DFT results

[DFT (r2SCAN)] orthorhombic In2NP (Pmm2, No. 25) (remark: without LO-TO splitting): highest zone-center phonon frequency = 536 cm-1
[DFT (PBEsol)] rhombohedral MgSn4S5 (R-3m, No. 166): formation energy = -0.6 eV/atom